First-principles data

Task: estimate the PBEsol result for a two-dimensional (2D) nanosheet of ordered InTe₀.₅S₀.₅ (remark: doubtful: the cell and its end members may not have kept one structure).
Answer: energy of mixing from InTe and InS as such sheets 11.62 meV/atom